1. Ca<sub>2</sub>LaAlN (P4/mmm): DFT (r2SCAN) E<sub>f</sub> -0.7 eV atom⁻¹